{"compound": "elementary step CH2C(CH2)NCCHN* → CH2C(CH2)NC* + HCN* on Ni-terminated δ-phase Ni2Si(100) (b < a < c setting)", "method": "harmonic transition-state theory on optB88-vdW//rev-vdW-DF2", "remark": "the same calculation in rev-vdW-DF2 missed its lab check on barriers", "log10(k1/s⁻¹), forward step, T = 200 °C": 1.5, "log10(k1/s⁻¹), forward step, T = 300 °C": 3.7, "log10(k1/s⁻¹), forward step, T = 400 °C": 5.3, "300 °C reverse rate constant per site at unit coverages, log10(k/s⁻¹)": 4.4}
{"compound": "fluorinated β-phase Ga2O3(010) with 11.6 F per square nanometre", "system": "reaction Ga* + 3 F* + CH3COOH(g) → Ga vacancy + GaF2(CH3COO)(g) + HF(g) at a top Ga atom (originally bonded to 3 F and 2 O), 1.37 nm^2 surface supercell", "method": "r²SCAN+rVV10", "remark": "this method missed its lab check on which materials etch; the surface is metastable, as it has a lower form", "ΔE_rxn per atom removed (overall reaction) [eV]": 4.39}
{"compound": "gaseous Si(OSiH3)", "system": "name: (siloxo)silicon", "method": "ωB97M-V without VV10//ωB97X-D3(BJ)", "dipole moment μ [D]": 0.77}
{"compound": "hydroxylated α-Al2O3(0001) (15.3 bridging OH/nm²)", "system": "ordered monolayer of the silanetriol C11H26O3Si (O-H* + R-Si(OH)3 → O-Si(OH)2R* + H2O, R = undecyl), packing density 3.41 molecules/nm², 2 per supercell", "method": "rev-vdW-DF2", "remark": "this kind of calculation missed its lab check; such tilts were far too large; the silanes aren't cross-linked", "average tail tilt angle from the surface normal [degrees]": 49}
{"compound": "TiSi2", "space_group": "Fddd", "system": "Ir on Si's site, with a the shortest axis and c the longest", "method": "r2SCAN", "remark": "not checked against measurements", "ΔEf relative to the most stable Ir site (Ti-rich limit set by E_f = 0 for a native defect) [eV]": 0.00, "ΔEf relative to the most stable Ir site (Si-rich limit set by E_f = 0 for a native defect) [eV]": 4.90, "relative formation energy of Ir (most stable site = 0) at chemical potentials midway between the two limits [eV]": 2.15}
{"compound": "gaseous Hf(OMe)4(PH3)", "method": "PBE0-D3(BJ)", "shortest Hf-O distance, centre to ligand [Å]": 1.914, "largest Hf-O separation between central Hf and a ligand O [Å]": 1.947, "interatomic distance between the central hafnium atom and the phosphorus atom of the ligand [Å]": 3.092, "intrinsic atomic orbital (IAO) charge of the central Hf atom [e]": 1.52, "Bader partial charge on the Hf centre [e]": 2.68}
{"compound": "tungsten oxide (WO3)", "space_group": "P21/c", "system": "nitrogen interstitial (N(i)), using elemental reference phases for the atomic chemical potentials", "method": "rev-vdW-DF2 with HSE06 band edges", "remark": "a lower state may be missing; not checked against measurements", "ΔHf (EF = E_VBM + Eg/2) [eV]": 1.16, "defect charge state q (EF at midgap) [e]": 3}
{"compound": "MoOCl4 adsorbed on α-cristobalite SiO2(101) with 2.4 –OSi(CH3)3 and 2.4 –OH per nm²", "system": "non-dissociative adsorption, θ = 0.61 nm⁻²", "method": "RPBE-D3//r²SCAN+rVV10", "remark": "not checked against measurements; one of several forms of this termination", "binding energy to the surface (negative if bound) [eV]": -0.55}